Calculated properties

La4YS5 (I4/m) by r2SCAN -> ħω_p 5.08 eV, square root of the mean-square Fermi velocity 6.51 ×10⁵ m/s, ρ_0λ product 13.4 ×10⁻¹⁶ Ω m², min. plasma freq. 4.96 eV, largest principal value of ω_p 5.31 eV, ρλ product along the best axis 12.3 ×10⁻¹⁶ Ω m²
Sr2Pd3Sn5 (Ibam) by r2SCAN -> ħω_p 3.50 eV, square root of the mean-square Fermi velocity 5.70 ×10⁵ m/s, ρ_0λ product 24.1 ×10⁻¹⁶ Ω m², min. plasma freq. 3.25 eV, largest principal value of ω_p 3.65 eV, ρλ product along the best axis 22.5 ×10⁻¹⁶ Ω m²